A phosphorus-for-selenium substitution (site 5 of 7) in Y$_4$ScSe$_7$ in Cm (1 in 21) was studied in rev-vdW-DF2, where its density of electronic states g(E) within roughly 0.4 eV on either side of the Fermi level equals 0.180 states/eV per atom.

Within HSE, a neutral iron monovacancy (next to 2 Co, 4 Fe, 2 Mn and 4 Ni) in MnFe$_4$CoNi$_2$ in P2/m (32-atom cell) is found to have a density of electronic states g(E) within roughly 0.4 eV on either side of the Fermi level of 0.348 states/eV per atom, a spin polarization near the Fermi level of -38.24 %, a total spin magnetic moment of the cell of 72.03 μB and a highest spin magnetic moment among all atomic sites of 3.688 μB.

PuZn$_2$ in Fd-3m was studied in MS-B86bl, where its density of electronic states g(E) within roughly 0.4 eV on either side of the Fermi level equals 1.789 states/eV per atom, its spin polarization near the Fermi level equals 67.31 % and its highest spin magnetic moment among all atomic sites equals 5.283 μB.

A ruthenium-for-iridium substitution in LaIr$_2$CoAl$_4$ in R-3m (1 in 8) was studied in GGA-PBEsol, where its density of electronic states g(E) within roughly 0.4 eV on either side of the Fermi level equals 0.464 states/eV per atom.

Within r2SCAN+D3(BJ), a neutral niobium monovacancy in HfNbTe$_4$ in P-3m1 (24-atom cell) is found to have a density of electronic states g(E) within roughly 0.4 eV on either side of the Fermi level of 0.430 states/eV per atom.

A neutral Pd vacancy (3-fold site) in Pd5S2 in P-1 (28-atom cell) was studied in AM05, where its density of electronic states g(E) within roughly 0.4 eV on either side of the Fermi level equals 0.626 states/eV per atom.

Within DFT-LDA, Cd substituting for In in Cr2InSe4 in I41/amd (1 in 4) is found to have a density of electronic states g(E) within roughly 0.4 eV on either side of the Fermi level of 0.309 states/eV per atom, a spin polarization near the Fermi level of 40.64 %, a total spin magnetic moment of the cell of 25.5 μB and a highest spin magnetic moment among all atomic sites of 3.420 μB.

Within GGA-PBEsol, W$_3$MoMn$_8$ in P3m1 is found to have a density of electronic states g(E) within roughly 0.4 eV on either side of the Fermi level of 1.250 states/eV per atom.

A strontium-for-calcium substitution (next to 6 Au and 2 Pd) in Ca$_6$PdAu$_5$ in C2/m (1 in 18) was studied in BEEF-vdW, where its density of electronic states g(E) within roughly 0.4 eV on either side of the Fermi level equals 0.580 states/eV per atom.

Within HSE03, Fe2CoNi3 in Cmmm is found to have a density of electronic states g(E) within roughly 0.4 eV on either side of the Fermi level of 0.311 states/eV per atom, a spin polarization near the Fermi level of -20.97 % and a highest spin magnetic moment among all atomic sites of 3.323 μB.

Within GGA-PBEsol, Sc$_8$Hf$_2$Zr in P-1 (remark: doubtful: it relaxed to a cell whose proportions differ from the given one's by over 8%) is found to have a density of electronic states g(E) within roughly 0.4 eV on either side of the Fermi level of 1.501 states/eV per atom, a Voigt–Reuss–Hill shear modulus of 32.68 GPa, a VRH Young's modulus of 84.07 GPa, a Poisson's ratio ν$_H$ in the Hill approximation of 0.286, a longitudinal sound velocity v$_l$ (polycrystalline) of 4.522 km s⁻¹ and an isotropic aggregate V$_S$ of 2.474 km s⁻¹.

Sr2Ir3Rh in R-3m was studied in r²SCAN, where its density of electronic states g(E) within roughly 0.4 eV on either side of the Fermi level equals 0.936 states/eV per atom.

An arsenic-for-germanium substitution in Cu$_5$Ge in R32 (1 in 4) was studied in PBEsol+D3(BJ), where its density of electronic states g(E) within roughly 0.4 eV on either side of the Fermi level equals 0.286 states/eV per atom.

Within GGA-PBEsol, UV$_2$O$_6$ in C2/m (remark: doubtful) is found to have a density of electronic states g(E) within roughly 0.4 eV on either side of the Fermi level of 0.905 states/eV per atom and a spin polarization near the Fermi level of 94.62 %.

Ti$_3$Ge in I4/mmm was studied in r²SCAN, where its density of electronic states g(E) within roughly 0.4 eV on either side of the Fermi level equals 1.008 states/eV per atom.

Within OFR2, a thallium-for-tin substitution in alpha-SnO (5% Tl) is found to have a density of electronic states g(E) within roughly 0.4 eV on either side of the Fermi level of 0.079 states/eV per atom.

Within r²SCAN, a neutral Ir-on-Sc antisite (next to 4 Al, 4 Ir and 6 Sc) in Sc4IrAl3 in Pmmm (32-atom cell) is found to have a density of electronic states g(E) within roughly 0.4 eV on either side of the Fermi level of 0.417 states/eV per atom.

A neutral rhodium monovacancy in BaRhAl$_6$ in P4/mmm (32-atom cell) was studied in r2SCAN+rVV10, where its density of electronic states g(E) within roughly 0.4 eV on either side of the Fermi level equals 0.343 states/eV per atom.

A neutral arsenic monovacancy (site 1 of 5) in As$_{10}$Te$_3$ in R-3m (52-atom cell) was studied in DFT-LDA, where its density of electronic states g(E) within roughly 0.4 eV on either side of the Fermi level equals 0.237 states/eV per atom.

Within GGA-PBEsol, D019 Ti$_3$Sn in P6$_3$/mmc is found to have a density of electronic states g(E) within roughly 0.4 eV on either side of the Fermi level of 1.210 states/eV per atom.

N substituting for O (4-fold site) in Y6BiO12 in R-3 (4.17% N) was studied in r²SCAN, where its density of electronic states g(E) within roughly 0.4 eV on either side of the Fermi level equals 0.077 states/eV per atom.

Cu$_3$Sn in P6$_3$/mmc was studied in r²SCAN, where its density of electronic states g(E) within roughly 0.4 eV on either side of the Fermi level equals 0.254 states/eV per atom.

Within BEEF-vdW, LiMgSc$_8$Ag$_2$Zn$_4$ in P2/m is found to have a density of electronic states g(E) within roughly 0.4 eV on either side of the Fermi level of 1.022 states/eV per atom.

Within N12, infinite-layer SrCuO$_2$ is found to have a density of electronic states g(E) within roughly 0.4 eV on either side of the Fermi level of 0.212 states/eV per atom, a Voigt–Reuss–Hill shear modulus of 68.35 GPa, a VRH Young's modulus of 172.1 GPa, a C11 of 257.9 GPa, a C12 of 125.0 GPa and a C13 of 44.04 GPa.

Sn substituting for Ge in Ta2Ge in I4/mcm (25% Sn) was studied in r2SCAN+D3(BJ)-ATM, where its density of electronic states g(E) within roughly 0.4 eV on either side of the Fermi level equals 0.569 states/eV per atom.

Within r2SCAN+rVV10, CoCuIn$_2$ in P6/mmm is found to have a density of electronic states g(E) within roughly 0.4 eV on either side of the Fermi level of 0.358 states/eV per atom, a spin polarization near the Fermi level of -26.38 % and a highest spin magnetic moment among all atomic sites of 1.634 μB.

In2Bi2S2SeTe3 in Imm2 was studied in SOGGA, where its density of electronic states g(E) within roughly 0.4 eV on either side of the Fermi level equals 0.462 states/eV per atom.

A neutral W vacancy in TiVWSi6 in P2 (36-atom cell) was studied in TM, where its density of electronic states g(E) within roughly 0.4 eV on either side of the Fermi level equals 0.354 states/eV per atom.

HfZrFe4 in F-43m was studied in v2-sregTM, where its density of electronic states g(E) within roughly 0.4 eV on either side of the Fermi level equals 0.732 states/eV per atom, its spin polarization near the Fermi level equals -9.09 % and its highest spin magnetic moment among all atomic sites equals 1.882 μB.

Within DFT-LDA, Zr$_6$Al$_2$P in P-62m is found to have a density of electronic states g(E) within roughly 0.4 eV on either side of the Fermi level of 1.054 states/eV per atom.

Within HSE, a neutral scandium monovacancy in Sc$_6$Al$_2$CO in Fm-3m (30-atom cell) is found to have a density of electronic states g(E) within roughly 0.4 eV on either side of the Fermi level of 0.353 states/eV per atom.

Within SG4, a neutral palladium monovacancy (site 2 of 3) in Pd$_2$O$_3$ in Cmmm (30-atom cell) is found to have a density of electronic states g(E) within roughly 0.4 eV on either side of the Fermi level of 0.485 states/eV per atom.